Computed values

[transition-state theory on RPBE//r2SCAN+rVV10] clean Si(001)-2×1, reaction PH3(g) → PH2* + H* (dissociative adsorption) at facing atoms of two dimer rows (bare Si and bare Si), 2.36 nm² cell (remark: r2SCAN+rVV10 missed its lab check on barriers; a state with two lone dangling bonds may have a lower, spin-polarized form): log10 of the rate constant in s⁻¹ from the adsorbed state at 400 °C = 10.2, log10 of the rate constant in s⁻¹ from the adsorbed state at 600 °C = 10.8, log10 of the rate constant in s⁻¹ from the adsorbed state at 800 °C = 11.1, log10 of the rate constant in s⁻¹ from the adsorbed state at 1000 °C = 11.4
[PBE0-D3(BJ)/SMD//B3LYP-D4] H3O⁺-assisted hydrolysis of Ge(SiH3)(OH)2–SiH3 (a cluster mimicking SiGe) at the Ge–Si bond in water, 3 further explicit waters, etchant at 1 mol/L, direct path with no adduct (remark: this method missed its lab check; probably too high, as the hydronium must stay beside the bond; ωB97M-V's barriers for Ge and SiGe are far above those from measured etch rates): largest free energy barrier at 25 °C measured from the reactants or any preceding minimum = 185.3 kJ/mol, decadic logarithm of the Eyring–Polanyi rate per bond in s⁻¹ at 25 °C with etchant at 1 mol dm⁻³ = -19.7